First-principles data

When monoclinic HfO₂ is calculated with r2SCAN meta-GGA, the energy relative to the Pca21 phase is -20.63 meV per atom.